Simulation summary

| Compound | Space group | Case | Functional | Remark | Result |
|---|---|---|---|---|---|
| wurtzite AlN | - | migration of the K interstitial, path: the lowest for long-range travel within one plane, charge +1 | DFT (r2SCAN) | depends on the cell's size; a rival form or path lies close; not checked against measurements | lowest principal value of the saddle's elastic dipole less the ground state's orientation average (positive if it expands the crystal) -5.3 eV; middle principal value of the saddle's elastic dipole less the ground state's orientation average (positive if it expands the crystal) 11.5 eV; highest principal value of the saddle's elastic dipole less the ground state's orientation average (positive if it expands the crystal) 13.1 eV |
| Sb substituting for one Ru atom in the outermost plane of stepped Ru(10-15) | - | - | RPBE on rescaled rev-vdW-DF2 geometries | the same calculation in rev-vdW-DF2 missed its lab check on pure metals | substitution energy (Sb taken from gaseous SbH3 minus 3/2 H2, Ru returned to solid Ru) -3.44 eV; segregation energy (from the like site 3.9 Å deep, negative if this site is favored) -3.28 eV |
| α-cristobalite SiO2(101) with 4.9 single silanols per nm² | - | band of the Si-O stretch of OH bonded to Si (mixed with the motion of the slab's own bonds; 2 modes per cell) at the reacting site after the step O-MoCl4* + H2O → O-MoCl3(OH)* + HCl (earlier: MoCl5 binds at O-H and loses Cl as HCl), 1.6 nm² cell | r²SCAN+rVV10 | such values missed their lab check in r2SCAN+rVV10; the product may have lower forms | harmonic wavenumber (intensity-weighted mean) 916 cm-1; harmonic wavenumber with D in place of H 925 cm-1 |
| clean (100)-oriented TiN surface | - | reaction [C2H3O2]* + Ru(dmbd)(CO)3 → [C2H3O2]Ru(dmbd)(CO)2* + CO (Ru(dmbd)(CO)3 = tricarbonyl(2,3-dimethylbutadiene)ruthenium) at a full inhibitor layer of acetic acid (bound by AcOH → C2H3O2* + ½ H2; 5.6 per nm²), less one molecule per cell,, 10 Pa gas pressure, 1.78 nm² cell | transition-state theory on rev-vdW-DF2//r²SCAN+rVV10 | not checked against measurements; a spectator ligand has slipped on or left its metal; an upper limit; assumes that the by-product leaves freely; its electronic state is in doubt; no saddle was found; the final products' energy is unknown; the products lie above the transition state; with estimated vibrations | log10 of the net rate per site in s⁻¹, ignoring competing reactions (150 °C) -26.3; log10 of the net rate per site in s⁻¹, ignoring competing reactions (250 °C) -21.8; log10 of the net rate per site in s⁻¹, ignoring competing reactions (350 °C) -18.8 |
| the gas-phase addition MoO2Br2 + H2O → MoO(OH)2Br2 | - | - | PBE0-D3(BJ)//ωB97X-D3(BJ) | not checked against measurements | activation enthalpy at 298 K (from separated reactants, singlet path) 67.3 kJ/mol |
| gas-phase dissociative ionization e⁻ + MoCl5(SMe2) → MoCl4(SMe2)⁺ + Cl + 2 e⁻ | - | - | PBE0-D3(BJ)//ωB97X-D3(BJ) | not checked against measurements | thermochemical threshold energy at 0 K 9.88 eV |
| β-Ga2O3 | #12 | Al_Ga–V_Ga, charge -1, spin 1, on the Ga site with 4 O at a mean 1.84 Å and the Ga site with 4 O at a mean 1.84 Å, about C2h symmetry, nucleus: Ga with 4 O at 1.82 to 1.88 Å, 3.23 Å from the atom with the most spin, mean of 4 alike | DD-PBE0 on HSE06 geometries | the isotropic part lacks core polarization | isotropic ⁶⁹Ga hyperfine coupling a -1.53 MHz; axial ⁶⁹Ga hyperfine coupling b (A∥ = a + 2b) 0.20 MHz |
| scission of surface-bound CNH2 into surface-bound NH2 and a carbon adatom on Cu(111) | - | - | r²SCAN+rVV10//rev-vdW-DF2 | the same calculation in rev-vdW-DF2 missed its lab check | activation barrier from the adsorbed reactant 2.33 eV |
| Li + Sc system (two neutral atoms in free space) | - | lowest state found, E(AB) − E(A) − E(B) | scalar-relativistic PBE0 | not checked against measurements | interaction energy (1.3 Å apart) 6.130 eV; interaction energy (1.4 Å apart) 4.271 eV; interaction energy (1.5 Å apart) 3.058 eV; interaction energy (1.6 Å apart) 2.219 eV; interaction energy (1.8 Å apart) 1.109 eV; interaction energy (2 Å apart) 0.401 eV |
| Sc-doped polar orthorhombic (Pca2_1) Hf0.5Zr0.5O2 with Sc on 6.25% of cation sites, compensating vacancies on 1.56% and uncompensated vacancies on 1.56% of the O sites | - | unstressed, one Hf15Zr15Sc2O62 special quasi-random structure, single-domain, long axis labelled 1, positive 3 along the polarization relative to the fluorite parent phase | DFT (r2SCAN) | not checked against measurements | elastic constant C11 351 GPa; elastic constant C22 384 GPa; elastic constant C33 381 GPa; elastic constant C23 127 GPa; elastic constant C13 106 GPa; elastic constant C12 138 GPa |
| a-Si3N4 with an areal density of 4.3 per nm² for NH2 and 4.3 per nm² for NH | - | dichlorobis(cyclopentadienyl)hafnium adsorbed on a full inhibitor layer of acetic acid (bound by AcOH + NH2* → C2H3O2* + NH3; 4.3 per nm²), less one molecule per cell,, 1.16 nm² supercell | transition-state theory on ωB97M-V//r²SCAN+rVV10 | not checked against measurements; one patch of a glass that a learned potential made; the slab has a lower form; with estimated vibrations | Arrhenius activation energy of molecular desorption (250 °C) 1.09 eV; log10 of the rate constant of molecular desorption in s⁻¹ (150 °C) 4.6; log10 of the rate constant of molecular desorption in s⁻¹ (250 °C) 7.1; log10 of the rate constant of molecular desorption in s⁻¹ (350 °C) 8.8 |
| Rh | Fm-3m | Mg migration by the vacancy mechanism, path: the lowest for long-range travel, on Rh's site, paired with a vacancy of Rh | DFT (r2SCAN) | the same calculation in PBEsol missed its lab check | lowest principal value of the saddle's elastic dipole less the ground state's orientation average (positive if it expands the crystal) -1.3 eV; middle principal value of the saddle's elastic dipole less the ground state's orientation average (positive if it expands the crystal) 2.9 eV; highest principal value of the saddle's elastic dipole less the ground state's orientation average (positive if it expands the crystal) 13.6 eV |
| InGaZnO4 in the amorphous state | - | In atom (bonded to 6 O at 2.12 to 2.28 Å), defect-free quenched configuration #5 | r²SCAN with semicore states | such values missed their lab check, which had only other elements; a learned potential made the glass | quadrupole coupling C_Q of ¹¹⁵In 163 MHz |
| TaC | #225 | migration of the O interstitial, rate-limiting transition state for 3D diffusion, O with 1 C and 3 Ta neighbors | DFT (r2SCAN) | - | vibrational energy ħω of O in the fixed host (lower of two modes across the path) 81 meV; vibrational energy ħω of O in the fixed host (higher of two modes across the path) 81 meV |
| gaseous Se(CF3)Cl | - | name: chloro(trifluoromethyl)selenium | ωB97M-V//ωB97X-D3(BJ) | not checked against measurements | vertical ionization energy 9.86 eV; adiabatic ionization energy 9.63 eV; vertical electron affinity 0.59 eV; adiabatic electron affinity 2.07 eV; anion vertical detachment energy 3.52 eV |
| gas-phase dissociative ionization e⁻ + TiCp(NH2)2 → Ti(NH2)2 + Cp⁺ + 2 e⁻ | - | - | ωB97M-V//ωB97X-D3(BJ) | not checked against measurements | thermochemical threshold energy at 0 K 12.53 eV |